Calculated properties

Within r²SCAN+rVV10, CsFeScSe$_3$ (cesium iron scandium selenide) (Cmcm, no. 63) is found to have an electrons per atom (filled shells, Cs 5p) of 6.0, a band centre from the Fermi level (filled shells, Cs 5p) of -9.30 eV, an electrons per atom (filled shells, Fe 3d) of 6.4, a band centre from the Fermi level (filled shells, Fe 3d) of -3.74 eV, an electrons per atom (filled shells, Sc 3d) of 1.7 and an electrons per atom (filled shells, Se 4p) of 4.9.